We ran LDA on Be2SnGeBi2As2 (C2) and found that its density of states within about 0.2 eV of the Fermi level is 0.050 states/eV per atom.
We ran MS2 on HfIn (P21/m) and found that its density of states within about 0.2 eV of the Fermi level is 0.802 states/eV per atom and its mean Fermi velocity is 4.003 10⁵ m/s.
We ran PBEsol on Ba2CaNbO6 (C2/m) and found that its density of states within about 0.2 eV of the Fermi level is 0.959 states/eV per atom.
We ran PBEsol on TiRhPtAu (Pmmm, orthorhombic) (fixed ZrRhPtAu cell) (remark: doubtful: the average over energy may be far from the value at the Fermi level itself, and can even change the other way) and found that its density of states within about 0.2 eV of the Fermi level is 0.426 states/eV per atom.
When Ni3CuAl2 (P4/mmm) is calculated with optB86b-vdW, the density of states within about 0.2 eV of the Fermi level is 0.517 states/eV per atom.
We ran r2SCAN+SOC on Pt$_{2}$Ag (P-3m1, trigonal) and found that its density of states within about 0.2 eV of the Fermi level is 0.884 states/eV per atom and its mean Fermi velocity is 4.516 10⁵ m/s.
We ran LDA on Ta$_{3}$IrGa$_{5}$ (P-62m, hexagonal) and found that its density of states within about 0.2 eV of the Fermi level is 0.692 states/eV per atom.
When AlPd$_{2}$Ga (Cmcm, orthorhombic) (fixed MgPd$_{2}$Ga cell) is calculated with HSE06, the density of states within about 0.2 eV of the Fermi level is 0.264 states/eV per atom.
When Sn2GeSi (Pmm2) (-0.75% biaxial strain in the (001) plane) is calculated with AM05, the density of states within about 0.2 eV of the Fermi level is 0.063 states/eV per atom, the energy relative to the unstrained cell is 0.922 meV/atom and the mean in-plane stress, positive in tension is -0.709 GPa.
When B20 PdAl (shear strain of +2.25% between the [110] and [001] directions) is calculated with HSE12s, the density of states within about 0.2 eV of the Fermi level is 0.212 states/eV per atom, the energy relative to the unstrained cell is 1.800 meV/atom and the shear stress is 1.641 GPa.
We ran LDA on Ti3Ir2NiAl3 (P-62m) and found that its density of states within about 0.2 eV of the Fermi level is 0.398 states/eV per atom.
When CoB (Pnma, orthorhombic) (biaxially strained by +3% in the (010) plane, cell otherwise fixed) is calculated with r2SCAN+rVV10, the density of states within about 0.2 eV of the Fermi level is 0.269 states/eV per atom, the energy relative to the unstrained cell is 29.27 meV/atom and the mean in-plane stress, positive in tension is 19.21 GPa.